crystal	case	functional	remark	result
NH₂/NH-terminated β-Si₃N₄(0001) with 6.0 NH₂ nm⁻² and 6.0 NH nm⁻²	surface N atom (bonded to H and Si, and to Hf of the adsorbate; accepting an H bond from N; 0.1 Å above the adsorbate-free surface's top heavy atom) beside the adsorbed product of the step N-Hf(NMe2)3* + NH3 → N-Hf(NH2)(NMe2)2* + HNMe2 (earlier: Hf(NMe2)4 binds at N-H and loses NMe2 as HNMe2), 0.67 nm⁻² coverage	r2SCAN ΔSCF on r2SCAN+rVV10 geometries	its lab check passed, but had no case like this; the product may have lower forms	core-level N 1s binding energy (from the vacuum level of the adsorbate-free surface, calibrated to one measured line) 400.25 eV; core-level N 1s binding-energy shift (relative to the substrate's own line) -0.17 eV; initial-state part of the N 1s shift (relative to the substrate's own line) -0.27 eV; final-state (screening) part of the N 1s shift (relative to the substrate's own line) 0.10 eV
α-cristobalite SiO2(101) with 4.9 single silanols per nm²	N atom (in C6H19N3Sb; bonded to 2 C and Sb; accepting an H bond from O) of reacted Sb(NMe2)3 (turned into C6H19N3Sb (with H from the slab, on O)), coverage 0.61 per nm²	HSE06 ΔSCF on r2SCAN+rVV10 geometries	its lab check passed, but had no case like this; other products may be lower; less sure, as electrons probably drifted into a level that the hole pulls down	core-level N 1s binding energy (from the vacuum level of the adsorbate-free surface, calibrated to one measured line) 404.13 eV